First-principles data

crystal	space group	system	theory	remark	result
Ir2Rh4Al3Sn3	Pmmm	-	r2SCAN+SOC	-	density of states within about 0.4 eV of the Fermi energy 0.376 states/eV per atom
Ti2RuSi2	P4/mbm	[100] axis strained uniaxially by -2.4%	r2SCAN	-	mean atomic volume 14 Å3/atom
titanite-type CaGe2O5	C2/c	-	r2SCAN0	-	theoretical band gap E_g 5.7 eV
Hf3Mn2Co2	C2/m	-	PBEsol	-	E_form 0.1 eV/atom
HfWTi3C5	R3m	P = 4 GPa	r2SCAN	-	density of states within about 0.2 eV of the Fermi energy 0.215 states/eV per atom
Zr6IrBiSb	P-62c	-	PBEsol	-	E_form -0.6 eV/atom
La4PdAg3	Pmm2	+0.75% biaxial strain in the (001) plane	SevenNet-l3i5 (machine-learned potential)	-	mean atomic volume 28 Å3/atom
PbGe2Si5	Pmm2	uniaxially strained by +2.4% along [001], zero transverse strain	PBEsol	-	ΔE vs. the undeformed cell 4.651 meV atom⁻¹; uniaxial normal stress (compression negative) 2.830 GPa
VCo3Ni2	C2/m	-	r2SCAN	doubtful	magnetic moment per atom 0.7 Bohr magnetons per atom
FePd2Al3	P4/mmm	-	r2SCAN	-	elastic constant C33 206.8 GPa; elastic constant C44 105.2 GPa; Poisson's ratio from the Hill-averaged bulk and shear moduli 0.317; longitudinal acoustic velocity (polycrystalline average) 6.189 km/s; polycrystalline shear wave velocity 3.206 km/s; Debye characteristic temperature from elastic data 451.5 K
V3NiN	Pm-3m	-	r2SCAN	-	lowest Γ-point phonon frequency excluding acoustic modes (imaginary reported as negative) 149.9 cm-1
CdHg3S4	P-43m	-	TASK	-	hole eff. mass (directional harmonic avg.) 0.240 m₀
Ti3Pd5	P4/mmm	[100] axis strained uniaxially by -2.4%	HSE06	-	theoretical band gap E_g 0.0 eV
YbOCl (ytterbium oxychloride)	R-3m	[11-20] axis strained uniaxially by -3%	B3LYP	4f levels left out	theoretical lowest direct band-gap energy E_dir 6.956 eV
GdPd2In3	P6/mmm	-	PBEsol	-	density of states within about 0.2 eV of the Fermi energy 0.609 states/eV per atom; spin polarization near the Fermi level -31.17 %; maximum site-projected spin moment 7.013 Bohr magnetons
In4NP2Sb	P3m1	-	PET-OMat-S (machine-learned potential)	-	elastic constant C44 19.46 GPa; Poisson's ratio from the Hill-averaged bulk and shear moduli 0.327; Vickers hardness (empirical model) 3.186 GPa; longitudinal acoustic velocity (polycrystalline average) 3.941 km/s; polycrystalline shear wave velocity 1.999 km/s; Debye characteristic temperature from elastic data 225.7 K